Computed values

* Y4BiAsO4 in C2/m, -3% uniaxial strain along [010]: PBEsol longest As–X distance (X = first-shell neighbor) 3.846 angstrom, average lateral strain 1.064 %
* ordered In0.4Al0.6As in C2, biaxial ε∥ = -1.5%, (001) plane: PBEsol longest As–X distance (X = first-shell neighbor) 2.625 angstrom, perpendicular strain ε⊥ along the (001) normal 1.303 %
* Al2B2N3As in Pmm2, under an applied pressure of 4 GPa: rVV10 longest As–X distance (X = first-shell neighbor) 2.008 angstrom, dilatation ΔV/V -10.48 %
* Ga4PAs2Sb in Pm, biaxial ε∥ = -2.4%, (001) plane: PBE longest As–X distance (X = first-shell neighbor) 2.512 angstrom, perpendicular strain ε⊥ along the (001) normal 1.290 %
* In3PAsSb in Cm, biaxial ε∥ = +0.75%, (001) plane: PBE longest As–X distance (X = first-shell neighbor) 2.702 angstrom, perpendicular strain ε⊥ along the (001) normal -0.647 %
* Ca3Zn4As4 in Immm, under an applied pressure of 10 GPa: PBEsol longest As–X distance (X = first-shell neighbor) 2.896 angstrom, dilatation ΔV/V -11.41 %
* In6PNAs4 in Pmm2, biaxial ε∥ = +2.4%, (001) plane: PBEsol longest As–X distance (X = first-shell neighbor) 2.694 angstrom, perpendicular strain ε⊥ along the (001) normal -2.974 %
* AgCuMn2As2 in Pm, -0.75% strain applied along the [100] axis: PBE longest As–X distance (X = first-shell neighbor) 2.858 angstrom, average lateral strain 0.225 %